Computed values

formula; symmetry; case; functional; result
Ba2PdO3; Immm; (001) surface, 6.6 Å film; DFT (LDA); D(E) averaged from about 0.2 eV below to about 0.2 eV above EF 0.181 states/eV per atom
Ga₃Co₂RhZr₃; -; slab cut parallel to the (101̄0) plane, about 12 Å thick, orientation given in the ordered crystal's axes, with iron in place of the outermost cobalt; DFT-r2SCAN; work function Φ 4.03 eV
NbW2S5Te; Cm; As substituting for S (site 2 of 5), 10% As; DFT-r2SCAN; D(E) averaged from about 0.4 eV below to about 0.4 eV above EF 0.444 states/eV per atom
Sn₄Sb₂TeSe; Fmm2; neutral Te on the Sn site (next to 2 Sb, 2 Se and 2 Te), 32-atom cell, chemical potentials of the pure elements; DFT-r2SCAN; formation energy 0.41 eV